Simulation summary

Calculations on an O atom (bonded to 3 In and 1 Ga; 2.89 Å from the defect) at an O vacancy holding one H (charge -1; as H on metal; the missing O was bonded to 2 In, 1 Ga and 1 Zn; nearest metals Ga at 1.8 Å, Zn at 1.9 Å, In at 2.3 Å, In at 3.5 Å and In at 3.6 Å) in melt-quenched amorphous InGaZnO4 (quench rate 270 K/ps) with r2SCAN meta-GGA (remark: such values missed their lab check; a learned potential made the glass; metals trap two of the electrons, and in HSE06 such forms are almost never as stable as charge +1; includes a lasting rearrangement of the glass) yield a nuclear quadrupole coupling constant C_Q of ¹⁷O of 1.79 MHz and an EFG asymmetry parameter η of 0.50.